DFT results

When tetragonal Pd3Pt12Zn intermetallic [P4/mmm, no. 123] is calculated with DFT (r2SCAN), the magnitude of the Pd spin magnetic moment with spin-orbit coupling is 0.00 μ_B, the magnitude of the Pt spin magnetic moment with spin-orbit coupling is 0.00 μ_B and the net spin moment μ_S from a spin-orbit calculation is 0.00 μB per formula unit.
We ran DFT (r2SCAN) on monoclinic MnRh8Pt2 intermetallic [C2/m, no. 12] and found that its magnitude of the Mn spin magnetic moment with spin-orbit coupling is 3.70 μ_B.
We ran r²SCAN+rVV10 on monoclinic thallium protactinium selenide (Tl4PaSe4) [C2/m, no. 12] and found that its magnitude of the Pa spin magnetic moment with spin-orbit coupling is 0.87 μ_B.
When orthorhombic CrPd5Au6 intermetallic [Immm, no. 71] is calculated with DFT (r2SCAN), the magnitude of the Cr spin magnetic moment with spin-orbit coupling is 3.67 μ_B.
When AmCl5 [P-1] is calculated with r²SCAN+rVV10, the magnitude of the Am spin magnetic moment with spin-orbit coupling is 5.60 μ_B and the net spin moment μ_S from a spin-orbit calculation is 5.85 μB per formula unit.
We ran DFT (r2SCAN) on tetragonal TiFeIr4Zn2 intermetallic [P4/mmm, no. 123] and found that its magnitude of the Fe spin magnetic moment with spin-orbit coupling is 3.40 μ_B, its magnitude of the Ir spin magnetic moment with spin-orbit coupling is 0.27 μ_B and its net spin moment μ_S from a spin-orbit calculation is 4.29 μB per formula unit.
When trigonal TlNiAtO6 [P312, no. 149] is calculated with r²SCAN+U, the magnitude of the Ni spin magnetic moment with spin-orbit coupling is 1.67 μ_B and the net spin moment μ_S from a spin-orbit calculation is 1.98 μB per formula unit.
We ran DFT (r2SCAN) on monoclinic ytterbium oxide (YbO2) [C2/m, no. 12] and found that its magnitude of the Yb spin magnetic moment with spin-orbit coupling is 0.84 μ_B.
We ran DFT (r2SCAN) on Mg2ZnNpO6 [R3] and found that its magnitude of the Np spin magnetic moment with spin-orbit coupling is 0.96 μ_B and its net spin moment μ_S from a spin-orbit calculation is 0.95 μB per formula unit.
When triclinic lead tungsten fluoride (Pb2WF8) [P-1, no. 2] is calculated with r²SCAN+U+rVV10, the magnitude of the W spin magnetic moment with spin-orbit coupling is 0.89 μ_B.
We ran DFT (r2SCAN) on trigonal sodium osmium fluoride (Na2OsF6) [P-31m, no. 162] and found that its magnitude of the Os spin magnetic moment with spin-orbit coupling is 0.95 μ_B.
We ran DFT (r2SCAN) on NpTa2N4 [Cmcm] and found that its magnitude of the Np spin magnetic moment with spin-orbit coupling is 2.87 μ_B.
When Ta3NbTe8 [R-3m] is calculated with r²SCAN+rVV10, the magnitude of the Nb spin magnetic moment with spin-orbit coupling is 0.34 μ_B.
We ran r²SCAN+U on PbZnMnF6 [P-31c] and found that its magnitude of the Mn spin magnetic moment with spin-orbit coupling is 4.26 μ_B and its net spin moment μ_S from a spin-orbit calculation is 5.00 μB per formula unit.
We ran DFT (r2SCAN) on monoclinic V4WMn intermetallic [P2/m, no. 10] and found that its magnitude of the Mn spin magnetic moment with spin-orbit coupling is 2.47 μ_B.
We ran DFT (r2SCAN) on Sr2ZnTaO6 [C2/m] and found that its magnitude of the O spin magnetic moment with spin-orbit coupling is 0.14 μ_B and its net spin moment μ_S from a spin-orbit calculation is 0.96 μB per formula unit.
When monoclinic mercury technetium fluoride (HgTcF6) [C2/m, no. 12] is calculated with r²SCAN+rVV10, the magnitude of the Tc spin magnetic moment with spin-orbit coupling is 1.70 μ_B.
We ran r²SCAN+U+rVV10 on Fr3Mn2Cl8 [C2/m] and found that its magnitude of the Mn spin magnetic moment with spin-orbit coupling is 4.04 μ_B and its net spin moment μ_S from a spin-orbit calculation is 9.00 μB per formula unit.
When monoclinic barium uranium plutonium oxide (Ba3U2PuO9) [C2/m, no. 12] is calculated with r²SCAN+U, the magnitude of the U spin magnetic moment with spin-orbit coupling is 1.18 μ_B, the magnitude of the Pu spin magnetic moment with spin-orbit coupling is 4.11 μ_B and the net spin moment μ_S from a spin-orbit calculation is 7.61 μB per formula unit.
When monoclinic lithium yttrium neptunium sulfide (Li2YNpS4) [P2/m, no. 10] is calculated with DFT (r2SCAN), the magnitude of the Np spin magnetic moment with spin-orbit coupling is 3.46 μ_B.
We ran DFT (r2SCAN) on YbNi2 [Fd-3m] and found that its magnitude of the Yb spin magnetic moment with spin-orbit coupling is 0.20 μ_B, its magnitude of the Ni spin magnetic moment with spin-orbit coupling is 0.25 μ_B and its net spin moment μ_S from a spin-orbit calculation is 0.59 μB per formula unit.
We ran r²SCAN+rVV10 on orthorhombic cesium cobalt scandium telluride (CsCoScTe3) [Cmcm, no. 63] and found that its magnitude of the Co spin magnetic moment with spin-orbit coupling is 2.20 μ_B.
When monoclinic sodium thallium plutonium oxide (Na2Tl3PuO6) [C2/m, no. 12] is calculated with DFT (r2SCAN), the magnitude of the Pu spin magnetic moment with spin-orbit coupling is 1.08 μ_B.
When hexagonal FePt5 intermetallic [P-62m, no. 189] is calculated with DFT (r2SCAN), the magnitude of the Fe spin magnetic moment with spin-orbit coupling is 3.54 μ_B, the magnitude of the Pt spin magnetic moment with spin-orbit coupling is 0.35 μ_B and the net spin moment μ_S from a spin-orbit calculation is 5.12 μB per formula unit.